DFT results

PBEsol+DMFT run on Mn3Ge [Pm-3m, #221], Pt(Ge) defect, 1 in 8 finished: max. long-lived d moment (PM state) = 1.973 μ_B, largest unscreened (instantaneous) d-shell local moment = 2.633 μ_B
r2SCAN+D3(BJ) run on Cu2AlBSe4 [I-4, #82] finished: calculated minimum vertical band gap = 1.820 eV
vdW-DF2 run on Ti5Ni6Al (0 0 1) surface [Immm, #71], 6.0 Å film finished: DOS near EF (about ±0.2 eV) = 1.121 states/eV per atom
DFT (PBEsol) run on Ti2NbSn [Fm-3m, #225], v(Nb)⁰ defect, 32-atom cell, from the pure elements finished: E_form = 0.95 eV
DFT (PBEsol) run on Ge2Si5C (0 1 0) surface [Cm, #8], 5.5 Å film (remark: doubtful: the cells may differ in a second way, such as a distortion that only some of them made, so their differences needn't come from the stated change) finished: surface energy per unit area = 1.07 J/m2
DFT (PBEsol) run on Mg2Zn2STe3 [Pm], neutral Mg vacancy (next to 4 Te), 32-atom cell, from the pure elements (remark: doubtful) finished: E_form = 3.19 eV
HSE06 hybrid DFT run on Rb4Al2InGa3 [Cm, #8] finished: formation energy = -0.09 eV atom⁻¹
r2SCAN meta-GGA run on Au2Ga5 (0 0 1) surface [C2/c, #15], 12.3 Å film finished: surface energy per unit area = 0.51 J/m2
SevenNet-l3i5 (machine-learned potential) run on Mg3IrCu2 [P-3m1] finished: c44 = 24.48 GPa, Poisson's ratio (Voigt–Reuss–Hill average) = 0.375, aggregate compressional wave velocity VP = 4.344 km/s, transverse sound velocity vt of the polycrystalline aggregate = 1.944 km/s, Debye temperature from elastic constants = 262.8 K
PET-MAD-S 1.6 (machine-learned potential) run on Ba4Ga (1 0 1) surface [I4/m, #87], 11.6 Å film finished: surface energy per unit area = 0.45 J/m2
DFT (PBEsol) run on Zn3SnSe4 [I-42m, #121] finished: atomic volume = 25.6 Å^3/atom
r2SCAN meta-GGA run on CoNi3Al4 [Pmmm, #47] finished: lattice constant a = 2.821 angstrom, unit-cell parameter b = 4.056 angstrom, length of lattice vector c = 8.128 angstrom
r2SCAN+rVV10 run on Pb2ZnO2Cl2 [C2/m], sheet, 1 layer finished: average nearest-neighbor distance = 2.232 angstrom, out-of-plane distance between the outermost atoms = 3.614 angstrom, lattice constant a = 3.754 angstrom, unit-cell parameter b = 11.44 angstrom
r2SCAN+D3(BJ)-ATM run on CaHgO2 (11-20) surface [P6_3/mmc, #194], 8.9 Å film finished: surface energy per unit area = 0.80 J/m2
DD-r2SCANH run on scheelite lutetium orthovanadate, Ti(Lu) defect, 1 in 4 finished: calculated energy separation between the highest filled and lowest empty states = 2.521 eV, total spin magnetic moment of the cell = 1 μ_B, highest spin magnetic moment among all atomic sites = 0.793 μ_B
PET-MAD-S 1.6 (machine-learned potential) run on In6GaN7 [R-3, #148] finished: formation energy = 0.04 eV atom⁻¹
DFT (PBEsol) run on LaYLu2O6 [Pmn2_1, #31] (remark: doubtful) finished: effective mass of electrons = 0.92 m₀
TM run on TaCoSi [F-43m, #216], Hf(Ta) defect, 1 in 8 finished: substitution energy E_sub = 0.28 eV
HSE06 hybrid DFT run on Ca3Pd7Ag2 [C2/m, #12], Pd(Ca)⁰ defect (16-fold site), 36-atom cell, from the pure elements (remark: doubtful: it includes the strain energy of another functional's geometry) finished: E_form = 2.27 eV
PET-OMAD-S (machine-learned potential) run on Ca2Pt2In3Sn [Cm, #8], Zr(Ca) defect (next to 8 In, 3 Pt and 2 Sn), 1 in 8 finished: substitution energy E_sub = 1.03 eV
DFT (PBEsol) run on Mg2Cd2S3Te (11-20) surface [P3m1, #156], 8.4 Å film finished: ionisation energy = 5.61 eV
mTASK run on Ta2CrFe [Fm-3m], neutral Cr vacancy, 32-atom cell finished: DOS near EF (about ±0.4 eV) = 0.352 states/eV per atom
DFT-LDA run on ZrAuGa, slab model of the (110) surface, about 13 Å thick, with Al for the outermost Ga finished: E_vac − EF = 3.75 eV
PET-OMat-S (machine-learned potential) run on Sr2AgGa [P4/mmm], (110) surface, 13.5 Å film finished: surface energy per unit area = 0.40 J/m2
HISS run on Co3Pt2Ni4 [C2/m], (110) surface, 9.7 Å film finished: E_vac − EF = 4.33 eV
r2SCAN meta-GGA run on orthorhombic copper germanate [Pmma, #51], Se(Ge) defect, 12.5% Se (remark: not the ground state) finished: total spin magnetic moment of the cell = 8 μ_B, highest spin magnetic moment among all atomic sites = 0.716 μ_B
DFT (PBEsol) run on WRu3Al2 [P4/mmm, #123] finished: c33 = 370.6 GPa, c44 = 134.3 GPa, Poisson's ratio (Voigt–Reuss–Hill average) = 0.304, aggregate compressional wave velocity VP = 5.992 km/s, transverse sound velocity vt of the polycrystalline aggregate = 3.178 km/s, Debye temperature from elastic constants = 442.1 K
DFT (PBEsol) run on Zn2Ga [I4/mmm], Cd substituting for Ga, 1 in 9 finished: substitution energy E_sub = 0.13 eV
r2SCAN meta-GGA run on Ta3NbSi3 [Cmcm, #63] finished: calculated density = 10.72 g/cm³, average nearest-neighbor distance = 2.710 angstrom, lattice constant a = 4.787 angstrom, unit-cell parameter b = 19.47 angstrom, length of lattice vector c = 4.787 angstrom, average bond length from Nb to its 10 closest atoms = 2.792 angstrom
r2SCAN+D3(BJ) run on TeI4 (tellurium tetraiodide) [P-1, #2], Se(I) defect (1-fold site), 1 in 24 finished: highest spin magnetic moment among all atomic sites = 0.217 μ_B
r2SCAN meta-GGA run on CoGeTe [Pbca, #61], Ge(i)⁰ defect, 24-atom cell finished: calculated energy separation between the highest filled and lowest empty states = 0.000 eV
DFT (PBEsol) run on Pt3SeTe5 (10-10) surface [P31m, #157], 6.0 Å film finished: surface energy per unit area = 0.88 J/m2